According to DFT-r2SCAN, Ca3PdAg2 (P4/mmm) has an unscreened Drude plasma energy of 5.59 eV, a smallest principal Drude plasma energy ħω_p of 5.37 eV, a first (lowest) plasmon energy of 10.34 eV, a localized surface plasmon resonance quality factor −ε_1/ε_2 at 633 nm of 1.4, a fraction of incident sunlight absorbed by an opaque specimen of 28 % and a T_lum (film thickness 10 nm) of 51 %.
According to DFT-r2SCAN, Ca2Au4Zn3Ge (P-4m2) has an unscreened Drude plasma energy of 4.80 eV, a smallest principal Drude plasma energy ħω_p of 3.57 eV, a first (lowest) plasmon energy of 10.72 eV, a localized surface plasmon resonance quality factor −ε_1/ε_2 at 633 nm of 0.95, a fraction of incident sunlight absorbed by an opaque specimen of 26 % and a T_lum (film thickness 10 nm) of 26 %.
According to DFT-r2SCAN, Ru2Lu3Ge3 (#63) has an unscreened Drude plasma energy of 2.31 eV, a smallest principal Drude plasma energy ħω_p of 1.74 eV, a first (lowest) plasmon energy of 17.40 eV, a fraction of incident sunlight absorbed by an opaque specimen of 50 %, a T_lum (film thickness 10 nm) of 31 % and a width of the photon-energy range with hyperbolic dispersion of 0.00 eV.
At the DFT-r2SCAN level, Zn6AgNb (#123) shows an unscreened Drude plasma energy of 4.94 eV, a smallest principal Drude plasma energy ħω_p of 3.93 eV, a first (lowest) plasmon energy of 13.93 eV, a fraction of incident sunlight absorbed by an opaque specimen of 43 %, a T_lum (film thickness 10 nm) of 20 % and a width of the photon-energy range with hyperbolic dispersion of 0.00 eV.